{"compound": "gaseous TiCpBr3", "system": "name: tribromo(cyclopentadienyl)titanium", "method": "PBE0-D3(BJ)//ωB97X-D3(BJ)", "remark": "not checked against measurements", "vertical ionization energy [eV]": 9.08, "adiabatic ionization energy [eV]": 9.11, "vertical electron affinity [eV]": 1.90, "adiabatic electron affinity [eV]": 2.35, "anion vertical detachment energy [eV]": 2.59}
{"compound": "gaseous W(NtBu)(NMe2)2", "system": "name: (tert-butylimido)bis(dimethylamido)tungsten", "method": "PBE0-D3(BJ)//ωB97X-D3(BJ)", "remark": "not checked against measurements", "vertical ionization energy [eV]": 5.54, "adiabatic ionization energy [eV]": 5.52, "adiabatic electron affinity [eV]": 0.25, "anion vertical detachment energy [eV]": 0.65}